DFT results

An ordered monolayer of the alcohol C10H5F17O (R-OH → RO* + H*, R = 1H,1H,2H,2H-perfluorodecyl, H* on a surface anion) on bare tetragonal SrTiO3(001), SrO-ended (Γ = 2.2 molecules nm⁻², 2/cell) was studied in rev-vdW-DF2, where its number of gauche defects in the tails equals 1 per cell, its avg. no. of bonds to substrate equals 3 per molecule, its average distance from the adsorbate's O to the surface Sr atoms it is bonded to equals 2.57 angstrom and its average distance from the adsorbate's F to the surface Sr atoms it is bonded to equals 2.93 angstrom.
An ordered monolayer of the carboxylic acid C9H18O2 (R-COOH → RCOO* + ½ H2, R = octyl) on (110) face of bare copper (Γ = 4.46 molecules nm⁻², 2/cell) was studied in rev-vdW-DF2, where its number of gauche defects in the tails equals 0 per cell, its avg. no. of bonds to substrate equals 2 per molecule and its average distance from the adsorbate's O to the surface Cu atoms it is bonded to equals 1.94 angstrom.
An ordered monolayer of the phosphonic acid C6H6F9O3P (R-PO(OH)2 → RPO3H* + ½ H2, R = 1H,1H,2H,2H-perfluorohexyl) on (111) face of bare silver (Γ = 2.78 molecules nm⁻², 1/cell) was studied in rev-vdW-DF2, where its number of gauche defects in the tails equals 0 per cell, its avg. no. of bonds to substrate equals 2 per molecule and its average distance from the adsorbate's O to the surface Ag atoms it is bonded to equals 2.29 angstrom.
An ordered monolayer of the sulfonic acid C10H5F17O3S (R-SO3H → RSO3* + H*, R = 1H,1H,2H,2H-perfluorodecyl, H* on a surface anion) on clean AlN(10-10) surface (Γ = 2.59 molecules nm⁻², 2/cell) was studied in rev-vdW-DF2, where its number of gauche defects in the tails equals 2 per cell, its avg. no. of bonds to substrate equals 2 per molecule and its average distance from the adsorbate's O to the surface Al atoms it is bonded to equals 1.87 angstrom.
An ordered monolayer of the thiol C10H5F17S (R-SH → RS* + H*, R = 1H,1H,2H,2H-perfluorodecyl, H* on a surface anion) on bare hexagonal La2O3(0001) (2.99 molecules per nm², 2 per cell) was studied in rev-vdW-DF2 (remark: includes a rearrangement of the surface), where its number of gauche defects in the tails equals 0 per cell, its avg. no. of bonds to substrate equals 2.5 per molecule and its average distance from the adsorbate's S to the surface La atoms it is bonded to equals 3.07 angstrom.
An ordered monolayer of the carboxylic acid C9H18O2 (R-COOH → RCOO* + ½ H2, R = octyl) on bare Pt(111) (3.75 molecules per nm², 1 per cell) was studied in rev-vdW-DF2, where its number of gauche defects in the tails equals 0 per cell, its avg. no. of bonds to substrate equals 2 per molecule and its average distance from the adsorbate's O to the surface Pt atoms it is bonded to equals 2.12 angstrom.
Within rev-vdW-DF2, an ordered monolayer of the alkyne C20H38 (R-C≡CH → RCC* + ½ H2, R = octadecyl) on (111) face of bare aluminum (Γ = 3.63 molecules nm⁻², 1/cell) is found to have a number of gauche defects in the tails of 0 per cell, an avg. no. of bonds to substrate of 2 per molecule and an average distance from the adsorbate's C to the surface Al atoms it is bonded to of 2.17 angstrom.
Within rev-vdW-DF2, an ordered monolayer of the phosphonic acid C12H24F3O3P (R-PO(OH)2 → RPO3H* + ½ H2, R = 12,12,12-trifluorododecyl) on bare Co(0001) (3.17 molecules per nm², 1 per cell) is found to have a number of gauche defects in the tails of 0 per cell, an avg. no. of bonds to substrate of 3 per molecule and an average distance from the adsorbate's O to the surface Co atoms it is bonded to of 2.11 angstrom.